mTASK run on alpha-calcium difluoride, niobium dopant on a calcium site, doped with 12.5% niobium (remark: doubtful: a missing or small moment may come from starting with too little spin, or none) finished: net spin moment of the cell = 1 μB, largest spin moment on one atom = 0.820 μB
PBEsol run on monoclinic strontium tungsten oxide (C2/c, #15), silicon dopant on a tungsten site, 1/4 substitution (remark: doubtful: it relaxed to a cell whose proportions differ from the given one's by over 8%) finished: net spin moment of the cell = 2 μB, largest spin moment on one atom = 0.401 μB
SCAN run on HP3-silicon(IV) sulfide, manganese dopant on a silicon site, 1/8 substitution finished: net spin moment of the cell = 3 μB, largest spin moment on one atom = 3.197 μB
r²SCAN+rVV10 run on hexagonal SrHOI (P63mc, #186), tellurium dopant on an iodine site, 1/8 substitution finished: net spin moment of the cell = 1 μB, largest spin moment on one atom = 0.563 μB